Simulation summary

| formula | space group | method | remark | top optical phonon [cm-1] |
|---|---|---|---|---|
| HfNb$_2$Sn | No. 11 | PBEsol | without LO-TO splitting | 234 |
| PdAu$_2$Al$_6$ | No. 71 | PET-OMat-S (machine-learned potential) | without LO-TO splitting | 283 |
| In5As4Sb | Imm2 | PET-OMAD-S (machine-learned potential) | without LO-TO splitting | 217 |
| TaCu$_5$ | No. 123 | EAM (force field) | without LO-TO splitting | 261 |
| Co2AgCu | R3m | PET-OMat-S (machine-learned potential) | without LO-TO splitting | 285 |
| BaAg$_3$Sn | No. 107 | PET-MAD-S 1.6 (machine-learned potential) | without LO-TO splitting | 162 |
| Ta$_5$W$_4$Zn | No. 123 | PBEsol | without LO-TO splitting | 202 |
| Mg4Pt2GaGe | P-6m2 | SevenNet-0 (machine-learned potential) | without LO-TO splitting | 278 |
| SrAu$_6$Ge | No. 166 | PET-OMat-S (machine-learned potential) | without LO-TO splitting | 207 |
| Ba$_2$MgAu | No. 123 | PBEsol | without LO-TO splitting | 146 |
| MgLa$_3$Al | No. 63 | PBEsol | without LO-TO splitting | 221 |
| HfPdSi | No. 189 | PBEsol | without LO-TO splitting | 354 |